DFT results

crystal, symmetry, system, functional, remark, result
cubic chromium, "Im-3m, no. 229", (001) plane strained biaxially by -1%, vdW-DF, -, electronic DOS in a window of about ±0.2 eV centered on the Fermi energy 0.687 states/eV per atom; average vF 5.500 10⁵ m/s
tetragonal PtRhNiAl₃ intermetallic, "P4mm, no. 99", [110] axis strained uniaxially by -2.4%, r2SCAN+rVV10, -, electronic DOS in a window of about ±0.2 eV centered on the Fermi energy 0.308 states/eV per atom; strain energy per atom 3.852 meV/atom; uniaxial stress σ (positive in tension) -4.065 GPa
orthorhombic CdPb₄SeTe₄, "Imm2, no. 44", -, HSE06, doubtful, direction-averaged hole mass mh (harmonic mean) 0.194 m0
cubic TaAu₃ intermetallic, "Pm-3m, no. 221", -, WC, -, E_form 0.27 eV/atom
monoclinic La₂Co₂SiGeP₂, "P2₁/m, no. 11", in the ferromagnetic phase, PBEsol, -, unit-cell parameter a 8.078 angstrom; b-axis length 4.037 angstrom; unit-cell edge length c 9.105 angstrom; density ρ 6.244 g/cm³; mean distance to the closest neighbouring atom 2.441 angstrom; conventional unit-cell parameter β 90.08 degrees
hexagonal FeMg₂Al₃Ga₃ intermetallic, "P-62m, no. 189", -, MS-B86bl, -, electronic DOS in a window of about ±0.2 eV centered on the Fermi energy 0.531 states/eV per atom
monoclinic Ag₂C₂N₂SeS, "Pm, no. 6", -, PBEsol+D3(BJ), -, computed minimum direct band gap 2.278 eV
monoclinic Ag₂Cu₂AlInGa₂Se₄Te₄, "C2, no. 5", (100) plane strained biaxially by +2%, r2SCAN, -, average volume per atom 27.5 Å³/atom
orthorhombic VIrRhCo intermetallic, "Pmmm, no. 47", under 4 GPa pressure, r2SCAN+rVV10, -, average volume per atom 12.4 Å³/atom
hexagonal CaHgSn intermetallic, "P6₃/mmc, no. 194", -, SevenNet-0 (machine-learned potential), doubtful: it relaxed to a cell whose proportions differ from the given one's by over 8%, E_form -0.49 eV/atom
MnFe4Pd2Ni, P4/mmm, +1.2% uniaxial strain along [100], TPSS, -, net magnetization 2.02 μB/atom
cubic germanium diphosphide, "Pa-3, no. 205", -, r2SCAN, -, reflectivity at 589 nm 50.31 %; real part of the complex refractive index at 589 nm 3.926; extinction coefficient κ (λ = 589 nm) 2.709; real part of the complex refractive index at 193 nm 1.370; extinction coefficient κ (λ = 193 nm) 3.008